Formula & Space group & Method & V/N [Å3/atom] \\
\hline
yttrium aluminum nitride (YAlN2) & P4/mmm & DFT-LDA & 11.7 \\